Computed values

Th3Bi4 (I-43d, cubic); r2SCAN+rVV10 and r2SCAN; second-order elastic constant C11: 140 GPa; second-order elastic constant C12: 45.5 GPa; second-order elastic constant C44: 37.7 GPa
AgInTeSe (Cc, monoclinic); r2SCAN+rVV10 and r2SCAN; second-order elastic constant C11: 68.8 GPa; second-order elastic constant C12: 32.9 GPa; second-order elastic constant C13: 43.5 GPa; second-order elastic constant C22: 70.5 GPa; second-order elastic constant C23: 44.4 GPa; second-order elastic constant C33: 58.6 GPa